Computed values

Formula; Space group; System; Functional; Remark; Result
rhombohedral CaB2NbO6; R-3; neutral point defect V_Ca, 40-atom cell; r2SCAN-L; -; density of states within about 0.4 eV of the Fermi level 0.485 states/eV per atom
NpSi2; C2/c; neutral Si vacancy, 24-atom cell; PBEsol+SOC; -; "density of states within about 0.4 eV of the Fermi level 1.732 states/eV per atom; net spin moment of the cell 0.120 μB; largest spin moment on one atom 2.974 μB; largest orbital moment on one atom, in size 2.943 μB"
RbBr2Cl; Cm; (010) surface, 10.2 Å film; r2SCAN; -; electron affinity 4.33 eV
Sc3Rh; Pnma; (010) surface, 12.6 Å film; HSE12s; doubtful: it includes the strain energy of another functional's geometry; surface energy 1.37 J/m2
monoclinic WRuCu2Al6; C2; point defect Fe_Cu (14-fold site), 1 in 6; r2SCAN; -; "lattice constant a 4.267 Å; lattice constant b 15.04 Å; lattice constant c 4.339 Å; mean distance from the doped site to its 14 nearest neighbours 2.773 Å; change in volume per atom -0.457 %"
cubic NaBaIrH6; F-43m; point defect Mn_Ir, 1 in 4; r2SCAN; -; substitution energy 2.90 eV
tetragonal MgNi2In; P4/mmm; -; r2SCAN+SOC; -; density of states within about 0.4 eV of the Fermi level 0.541 states/eV per atom
tetragonal SrFe2P4; I4/mmm; point defect S_P, 1 in 16; SevenNet-l3i5 (machine-learned potential); -; substitution energy 0.27 eV
monoclinic AlGa3Se6; Cm; -; HSE06; -; "density 4.154 g/cm³; mean distance to the nearest neighbour 2.381 Å; lattice constant a 13.22 Å; lattice constant b 7.142 Å; lattice constant c 7.108 Å; β of the conventional cell 122.2 °"
triclinic MgMnVP2O8F2; P-1; neutral point defect Vac_F, 30-atom cell, from the pure elements; PBEsol; -; formation energy 4.92 eV
Ti2PtAl3; Cmmm; (100) surface, 9.5 Å film; HSE06; -; work function 4.03 eV
Cd2Zn2S3Te; R3m; -; r2SCAN; -; "lattice constant a 4.076 Å; lattice constant c 40.84 Å"
tellurantimony (Sb2Te3); -; point defect Cr_Sb, 1 in 14; rVV10; -; "net spin moment of the cell 3 μB; largest spin moment on one atom 3.062 μB"
rhombohedral Ir2Cu3; R-3m; -; PBEsol; -; lowest optical phonon at the zone centre (negative if imaginary) 69.45 cm⁻¹
cubic Mn3CoSi; P213; (001) facet, 6.0 Å film; r2SCAN; -; net magnetic moment 2.67 μB/atom
hexagonal SrHf3N4; P63/mmc; neutral point defect N_i, 48-atom cell, from the pure elements; r2SCAN; -; formation energy 2.09 eV
cubic Fe2CoSn; F-43m; point defect In_Sn, 1 in 8; r2SCAN; -; substitution energy 0.24 eV
tetragonal YTiPt6; P4/mmm; neutral point defect V_Pt (next to 8 Pt, 2 Ti and 2 Y), 32-atom cell; r2SCAN; -; density of states within about 0.4 eV of the Fermi level 0.465 states/eV per atom
tetragonal Y2SbTe; P4/mmm; (110) facet, 15.3 Å film; r2SCAN+SOC; -; work function 3.16 eV
tetragonal MnFe2PdNi2; P4/mmm; (110) facet, 7.4 Å film; r2SCAN; -; calculated band gap 0.00 eV
triclinic K2PbSeTe; P-1; point defect Sn_Pb, 1 in 6; PBEsol; doubtful: it relaxed to a cell whose proportions differ from the given one's by over 8%; substitution energy -0.12 eV
tetragonal YScGa; P4/nmm; (100) facet, 6.4 Å film; LDA; -; density of states within about 0.2 eV of the Fermi level 1.686 states/eV per atom
tetragonal UNCl; P4/nmm; (100) facet, 3.8 Å film; PBEsol+SOC; -; surface energy 0.68 J/m2
tetragonal Na5LaW4O16; I41/a; point defect Mg_Na (6-fold site), 1 in 10; HSE06; doubtful: two programs disagree under PBEsol; largest spin moment on one atom 0.398 μB
hexagonal MnSn; P6/mmm; (10-10) facet, 7.7 Å film; HSE06; -; "density of states within about 0.2 eV of the Fermi level 0.507 states/eV per atom; spin polarisation near the Fermi level -33.24 %; largest spin moment on one atom 4.176 μB"
cubic Ni4AgS8; F-43m; (001) facet, 14.4 Å film; r2SCAN; -; work function 5.70 eV
Hf2TaC2N; P3m1; (11-20) surface, 6.4 Å film; HSE12s; -; work function 3.48 eV
tetragonal Ir2Rh; I4/mmm; -; r2SCAN; -; volume 14.1 Å³/atom
trigonal Au3Cu5Sn8; P-3m1; neutral point defect H_i, 48-atom cell, from the pure elements; r2SCAN+D3(BJ); doubtful: it includes the strain energy of another functional's geometry; formation energy 0.87 eV
Ni3Ti-type TiPd3; -; point defect As_Pd (site 2 of 2), 1 in 36; HSE06; -; density of states within about 0.4 eV of the Fermi level 0.444 states/eV per atom
triclinic Co2PdPt; P-1; -; PBEsol; -; "density of states within about 0.4 eV of the Fermi level 1.041 states/eV per atom; spin polarisation near the Fermi level -66.54 %; largest spin moment on one atom 1.899 μB"
tetragonal Ca2ZnNBi; P4/mmm; -; sX-LDA; -; density of states within about 0.4 eV of the Fermi level 0.102 states/eV per atom